Computed values

r2SCAN+rVV10 gives amorphous Si91Zr9 oxide (remark: a learned potential made the glass; the cells have voids) a high-frequency dielectric constant of 2.28 and an εs of 4.38.
DFT-r2SCAN predicts that melt-quenched amorphous Al0.55Si0.45O1.28N0.3 (remark: a learned potential made the glass) has a formation energy E_f of -2.610 eV atom⁻¹.
r2SCAN+rVV10 gives melt-quenched amorphous Hf0.66Si0.21Al0.13O1.66N0.18 (remark: a learned potential made the glass; this method failed its lab check; its conductivities tend to be low) a thermal conductivity at 600 K from Allen-Feldman theory of 0.903 W m-1 K-1.
DFT-r2SCAN gives Cd on Zn's site in amorphous InGaZnO4 (mean over sites, Fermi level at the valence band's top, against hcp Cd and hcp Zn) (remark: the same calculation in HSE06 failed its lab check; a learned potential made the glass) a defect formation enthalpy in charge state +1 of 1.07 eV and a defect formation enthalpy in charge state 0 of 1.01 eV.